crystal; space group; case; functional; remark; result; experiment
Ba3Al2ThO8; P21; temperature: 600; Boltzmann equation in the hybrid HSE06; -; "mean lattice thermal conductivity in HSE06 at 600 K 1.02 W/(m K); lattice thermal conductivity in its worst direction at 600 K by the Boltzmann equation in HSE06 0.91 W/(m K); ratio of the best direction's lattice thermal conductivity to the worst's at 600 K by the Boltzmann equation in HSE06 1.28; mean width of the phonons, as a share of their frequency, at 600 K by the Boltzmann equation in HSE06 7.95 %; share of the lattice thermal conductivity that is tunnelling between modes at 600 K by the Boltzmann equation in HSE06 55.55 %"; -
trigonal Co₃Te₄I₂; No. 164; -; r2SCAN+D4; -; net moment 0.00 μB/atom; -
rhombohedral Sc₃AlO₆; No. 148; -; r2SCAN meta-GGA; -; volume 11.0 Å³/atom; -
orthorhombic Cs₂Hf₂Ge₃Ta₂O₁₆; No. 35; -; r2SCANh; without LO-TO splitting; top optical phonon 923 cm-1; -
MgAl2Te4; Pmm2; temperature: 300; r2SCAN+rVV10; -; "lattice thermal conductivity in its best direction at 300 K by the Boltzmann equation in r2SCAN 9.47 W/(m K); mean lattice thermal conductivity with one isotope of each element at 300 K by the Boltzmann equation in r2SCAN 6.56 W/(m K); share of the heat-carrying phonons' scattering that is by four-phonon collisions at 300 K by the Boltzmann equation in r2SCAN 14.0 %; free path beyond which half of the heat is carried at 300 K by the Boltzmann equation in r2SCAN 37.7 nm; lattice thermal conductivity along a at 300 K by the Boltzmann equation in r2SCAN 9.47 W/(m K); lattice thermal conductivity along b at 300 K by the Boltzmann equation in r2SCAN 6.71 W/(m K)"; -
monoclinic BaMgThTiO₆; No. 7; -; r2SCAN with the gap of HSE06, with independent particles; -; "highest principal long-wave refractive index 2.11; energy of the single oscillator that stands for its dispersion 8.9 eV"; -
Fe8NiPd3; P4/mmm; (113) surface; r2SCAN meta-GGA; -; surface energy 2.02 J/m2; -
orthorhombic AsP; No. 36; -; DD-RSH-CAM with spin-orbit coupling; -; calculated excess of the least direct gap over the band gap by DD-RSH-CAM 0.02 eV; -
orthorhombic MgTi₂N₃; No. 71; spin-orbit: if heavy; r2SCAN meta-GGA; -; "phonon-limited resistivity at 300 K along the best direction in r2SCAN, with any correction for spin-orbit coupling 22.86 μΩ cm; ratio of the highest to the lowest resistivity by direction in r2SCAN, with any correction for spin-orbit coupling 1.59; phonon-limited resistivity at 77 K by Ziman's formula in r2SCAN, with any correction for spin-orbit coupling 1.42 μΩ cm; rise of the phonon-limited resistivity with temperature at 300 K 0.473 % per K; Drude lifetime of the electrons at 300 K in r2SCAN, with any correction for spin-orbit coupling 8.8 fs; plasma energy in r2SCAN, with any correction for spin-orbit coupling 4.57 eV"; -
rhombohedral Li₂Y₆N₇; No. 148; -; r2SCAN meta-GGA; -; "shear modulus 83 GPa; Young's modulus 209 GPa"; -
tetragonal Be₂SnGeP₄; No. 115; temperature: 300; r2SCAN meta-GGA; -; "lattice thermal conductivity in its best direction at 300 K by the Boltzmann equation in r2SCAN 58.93 W/(m K); mean lattice thermal conductivity with one isotope of each element at 300 K by the Boltzmann equation in r2SCAN 58.41 W/(m K); share of the heat-carrying phonons' scattering that is by four-phonon collisions at 300 K by the Boltzmann equation in r2SCAN 5.5 %; free path beyond which half of the heat is carried at 300 K by the Boltzmann equation in r2SCAN 149.9 nm; lattice thermal conductivity along a at 300 K by the Boltzmann equation in r2SCAN 58.93 W/(m K); lattice thermal conductivity along b at 300 K by the Boltzmann equation in r2SCAN 58.93 W/(m K)"; -
monoclinic CuHg₃O₄; No. 14; -; r2SCAN+U; -; "density 10.38 g/cm³; energy above competing phases 52 meV/atom"; -
orthorhombic CaO₂; No. 71; -; r2SCAN meta-GGA; -; net moment 0.00 μB/atom; -
beta-Ta; P42/mnm; (310) surface; r2SCAN meta-GGA; -; work function 4.07 eV; Ta (Im-3m): work function = 4.25 eV (thermionic)
orthorhombic RbMnZrF₇; No. 63; -; r2SCAN+U+rVV10; -; "density 4.05 g/cm³; energy above competing phases 2 meV/atom"; -
Ag2MgGeS4; I-4; -; r2SCAN meta-GGA; -; "density 4.09 g/cm³; energy above competing phases 3 meV/atom; cohesive energy 3.55 eV/atom"; -
rhombohedral TlInSeS; No. 160; temperature: 300, bands: hse06, carriers: electrons, doping: 19; phonons at Γ and the response to a field (r2SCAN+rVV10); -; "static permittivity, as AMSET was given it 34.8; polar phonon's effective energy 22 meV"; -
cubic SnPo; No. 225; -; r2SCAN+rVV10; -; energy of formation -0.14 eV/atom; -
(011̄5)-oriented rhombohedral Y₄N₃S surface; No. 166; -; r2SCAN+rVV10; -; work function 2.61 eV; -
Ga8Bi3Sb5; P-4; -; r2SCAN+rVV10; -; "energy above competing phases 6 meV/atom; states at Fermi level 0.00 per eV per atom"; -
Ti4B2N3; P-3m1; -; r2SCAN meta-GGA; -; "density 5.13 g/cm³; energy above competing phases 36 meV/atom; cohesive energy 6.69 eV/atom; states at Fermi level 0.37 per eV per atom"; -
Tl2ZnSiSe4; I-42m; -; HSE06 hybrid DFT; -; volume 26.6 Å³/atom; -
trigonal KMnHTe; No. 156; -; HSE06 hybrid DFT; -; calculated least direct gap 3.45 eV; -
Co3(C2O4)(SeO3)2; C2/m; -; HSE06 hybrid DFT; without scattering by spins; "lattice thermal conductivity along a at 300 K by the Boltzmann equation in HSE06 3.76 W/(m K); lattice thermal conductivity along b at 300 K by the Boltzmann equation in HSE06 2.99 W/(m K); lattice thermal conductivity along c at 300 K by the Boltzmann equation in HSE06 1.81 W/(m K); mean lattice thermal conductivity with one isotope of each element at 300 K by the Boltzmann equation in HSE06 3.00 W/(m K); lattice thermal conductivity in its best direction at 300 K by the Boltzmann equation in HSE06 4.19 W/(m K)"; -